First-principles data

surface Co(CH2CHCH2)(CO)3 splitting into Co(CO)3 and CH2CHCH2, all adsorbed, on Co/Si-terminated CoSi(100) precovered with 5.1 I per nm², cell cross-section 1.56 nm^2 by r2SCAN+rVV10//rev-vdW-DF2 (remark: the same calculation in rev-vdW-DF2 missed its lab check on clean surfaces' barriers; the slab's lower magnetic state isn't used) → Ea from the adsorbed reactant 0.83 eV
the transition state of the gas-phase protolysis PtF6 + HI → PtF5I + HF, triplet path, step 2 of 2 by ωB97X-D3(BJ) → scissile Pt–F bond distance 3.01 Å, Mayer bond order (MBO) of the Pt–F bond cleaved during the reaction 0.10, scissile H–I bond distance 3.68 Å, Mayer bond order (MBO) of the H–I bond cleaved during the reaction 0.00, distance between the Pt and I atoms that become bonded in the reaction 2.87 Å, MBO of the Pt–I bond that forms in the reaction 0.22
amorphous indium gallium oxide with an atomic In:Ga ratio of 2:1, O atom (neighbours In at 2.10 Å (which has 6 O), In at 2.12 Å (5 O), In at 2.21 Å (6 O), Ga at 2.29 Å (5 O)), undefected host, quenched structure no. 5, broadening width 1 eV, energies corrected to reproduce the experimental peak in ZnO by LAK with a full core hole on r2SCAN geometries (remark: not checked against measurements; a learned potential made the glass) → X-ray absorption cross-section σ at O K-edge peak 1 of 4 1.15 Mb, σ_abs at O K-edge peak 2 of 4 0.63 Mb, absolute height of the 3rd of 4 oxygen K-edge absorption peaks 0.69 Mb, O K-edge XAS peak cross-section (peak 4 of 4) 0.54 Mb
TiC (Fm-3m), interstitial Ar, most stable site, Ar takes a site of C and pushes that atom out, Ar next to 6 Ti and 4 C, host C displaced off the lattice sites by r2SCAN → Bader charge on Ar -0.23 e, Ar Bader volume 13.7 Å3
surface reaction SiH4_ads → SiH3_ads + H_ads on Mo(321) with 7.2 × 10¹⁴ cm⁻² of preadsorbed Cl, cell cross-section 1.11 nm^2 by rev-vdW-DF2 (remark: this method missed its lab check on clean surfaces' barriers) → reverse barrier height, Eb,rev, from products at infinite separation on the surface 1.52 eV, Ea,app (from the gas-phase reactant) -0.89 eV
additional manganese atom in the amorphous Al2O3 matrix, averaged over cells with only the lowest-energy site of each counted by HSE06 on r2SCAN geometries (remark: not checked against measurements; a learned potential made the glass; an electronic state is unsure) → (0/2+) charge transition level above the VBM 4.47 eV
Cu (Fm-3m), pair of substitutional Rh and F atoms on the Cu sublattice, supercell with 108 lattice sites by r2SCAN (remark: this method missed its lab check on indium's pairs in Cu and Ag) → binding energy (most stable structure identified, positive for attraction and negative for repulsion) 0.021 eV
clean aluminum (111) surface, ordered monolayer of the alkyne C6H10 (R-C≡CH → RCC* + ½ H2, R = butyl), 1-molecule cell, 4.84 molecules/nm² by optB88-vdW on rev-vdW-DF2 geometries (remark: not checked against measurements; noisy by about 0.05 eV) → bare-substrate work function 4.26 eV
an O vacancy near the interface of Al-doped HfO2/SiO2 on Si(001), 2.3 Å into the amorphous SiO2 from interface 2, the first interface of SiO2 with HfO2, total charge 0, reaction: Si-Si + H2 → Si-H + H-Si by HISS (remark: one path at one site in one model; an end point may not be fully relaxed; the path dips below its start; not checked against measurements) → IS energy referenced to the separated reactants, neutral site and gas-phase H2 0.06 eV
gas-phase dissociative electron attachment e⁻ + ScCl2(NHtBu) → ScCl2 + NHtBu⁻ by ωB97M-V//ωB97X-D3(BJ) (remark: not checked against measurements; unsure, as CCSD(T) disagrees) → thermodynamic threshold (T = 0 K) 3.39 eV
sapphire (Al2O3), substitutional Ir impurity at the Al site, charge -3, spin 1/2, about C1 symmetry, nucleus: Al with 6 O at 1.84 to 1.97 Å, 4.44 Å from the atom with the most spin by HSE06 (remark: this charge is never the stable one; the isotropic part lacks core polarization) → ²⁷Al principal hyperfine constant Aii (smallest in magnitude) 21.2 MHz, aluminum-27 A-tensor principal value ranked second by magnitude 21.3 MHz, aluminum-27 A-tensor principal value with the largest magnitude 25.7 MHz
W (Pm-3n), interstitial Ni (Ni_i) diffusion by PBEsol on r2SCAN geometries (remark: the same calculation in r2SCAN missed its lab check) → maximum saddle-point energy along the path, referenced to the guest atom on a substitutional site 4.81 eV
TiN(111) surface with a complete O layer in place of the next N layer and H on a third of the O atoms, band of the symmetric Ti-O stretch of O bonded to three Ti (mixed with the symmetric Ti-O stretch of OH bonded to three Ti; the higher in wavenumber of 2 such; one mode per cell), supercell cross-section 0.9 nm² by rev-vdW-DF2 (remark: such values missed their lab check in r2SCAN+rVV10; an idealized termination) → harmonic frequency 610 cm-1
Y in place of Hf at the 180° domain wall on (010) in polar orthorhombic (Pca21) HfO2, with the tetragonal pattern kept and the polar layers in register, at -2% biaxial strain across the polar axis, charge -1, defect at (0, 0, 0) of the non-polar parent's cell, one defect per 52 Å² of wall, wall moving with oxygen staying in its cation tetrahedron by r2SCAN on r2SCAN+rVV10 geometries (remark: not checked against measurements; uncorrected for its images' field, which can attract the wall) → highest overall energy barrier for domain-wall motion past the defect in the easier direction 0.458 eV, overall migration barrier of the domain wall past the defect in the harder direction 0.587 eV
a-In–Ga–Zn–O with cation ratio In:Ga:Zn = 1:4:1, H atom (neighbours Ga at 1.67 Å (which has 3 O), Ga at 2.16 Å (3 O); nearest O at 2.35 and 2.43 Å) at an O vacancy with one H 2.2 Å away (charge 0; as H on metal; the missing O was bonded to 3 Ga; the metals nearest to the vacant site are Ga at 1.6 Å, Ga at 1.7 Å, Ga at 2.4 Å, Ga at 3.7 Å and Ga at 3.7 Å) by HSE06 on r2SCAN geometries (remark: not checked against measurements; a learned potential made the glass; this form is never the stable one in HSE06) → A_iso(¹H) 592 MHz, ¹H hyperfine coupling tensor principal component (smallest in magnitude) 587 MHz, ¹H HFCC (intermediate-magnitude principal component) 590 MHz, ¹H hyperfine coupling tensor principal component (largest in magnitude) 599 MHz
HfO2 (Pca21), polar orthorhombic structure, axes b < c < a, in tension along [001], other stresses relaxed by r2SCAN → Hf-O bond length (most elongated bond of this type) under a tensile strain of 0% 2.139 Å, Hf-O bond length (most elongated bond of this type) under a tensile strain of 1% 2.148 Å, Hf-O bond length (most elongated bond of this type) under a tensile strain of 2.5% 2.164 Å, Hf-O bond length (most elongated bond of this type) under a tensile strain of 5% 2.201 Å, Hf-O bond length (most elongated bond of this type) under a tensile strain of 7.5% 2.276 Å, Hf-O bond length (most elongated bond of this type) under a tensile strain of 8.8% 2.343 Å
interstitial hydrogen near the SiO2/Si(110) heterointerface, 3.0 Å deep in the amorphous SiO2 measured from interface #2, number of bonds: 1 to O for charge +1 e, 1 to Si for charge -1 e by HISS (remark: one site in one model; one charge is only metastable; its rebonding leaves an atom further out short of a bond; the H stays a proton, with its electrons on the stack's own atoms; the same calculation in HSE06 missed its lab check) → E(+1/0) − EV, with EV of Si 1.71 eV
the reaction Mo(CH3NCH2)(N(CH3)2)3* → Mo(N(CH3)2)3* + CH3NCH2* on Si-terminated Mo5Si3(110) by optB88-vdW//rev-vdW-DF2 (remark: this method puts whole depositions too far uphill) → surface reaction energy ΔE, each adsorbate in its own cell -1.35 eV
dimerized Ge(100) (2×1) fully covered by OH/H pairs, one per dimer, with the OH groups in line along one side of the row, F atom (in ClF, which has no bond to the surface; bonded to Cl; accepting an H bond from O) of reacted ClF3 (split into ClF (with no bond to the surface) and 2 × F (on Ge)), adsorption density 0.78 nm⁻² by PBEsol ΔSCF on r2SCAN+rVV10 geometries (remark: other products may be lower; less sure, as electrons probably drifted into a level that the hole pulls down; a charge-transfer final state, so the main line may lie higher) → EB(F 1s) (adsorbate-free surface E_vac = 0, calibrated to one experimental line) 689.49 eV
Ni3Si (Pm-3m), single additional Ta atom, kick-out configuration on an Ni site by r2SCAN → Bader charge on Ta 1.40 e, local magnetic moment on Ta 0 μ_B, relaxation volume ΔV_rel 27.6 Å3, shortest Ta-Ni interatomic distance 2.51 Å, shortest Ta-Si interatomic distance 2.67 Å
AlP:C (F-43m, N_C = 7.6×10²⁰ cm⁻³, 3.12% of Al sites), regularly spaced neutral dopants, constrained to the pristine r2SCAN cell, no SO coupling by LAK on r2SCAN geometries (remark: not checked against measurements) → C share of the CB edge 3.5 %, spin splitting at the bottom of the conduction band (E_minority − E_majority) 0.040 eV
α-quartz SiO2 (P3_221), complex formed by a substitutional F impurity at the O site and a substitutional Sn impurity at the Si site, most stable configuration of each charge state by r2SCAN (remark: not checked against measurements) → lowest eigenvalue of the elastic dipole tensor in charge state +1, with the Fermi level at the VBM (positive for lattice expansion) -4.6 eV, P2 (principal elastic dipole components ordered P1 ≤ P2 ≤ P3, positive = expansive), q = +1, EF = E_VBM 1.3 eV, largest principal value of the elastic dipole tensor in charge state +1 with the Fermi level at the VBM (positive for lattice expansion) 8.1 eV
Zr(C2H4)I3–H bond-breaking step Zr(C2H5)I3* → Zr(C2H4)I3* + H* on Al-terminated D023-ZrAl3(110) by r2SCAN+rVV10//rev-vdW-DF2 (remark: this method puts whole depositions too far uphill) → surface reaction energy ΔE, each adsorbate in its own cell -0.01 eV
Bi3SbTe6 (R-3m), Si in an interstitial position, chemically ordered alloy by r2SCAN+rVV10 with HSE06 band edges (remark: a lower state may be missing; a further charge may be stable; this method missed its lab check) → maximum stable charge state, q_max 4 e, lowest thermodynamically stable charge state 0.00 e